First-principles data

Task: estimate the PBEsol result for trigonal dititanium carbide in R-3m.
Answer: phonon resistivity ρph perpendicular to c at T = 300 K 20.37 uOhm cm, c-axis ρe-ph at 300 K 38.95 uOhm cm, electron-phonon coupling strength λ 0.323 and electron mean free path λ (300 K) 5.834 nm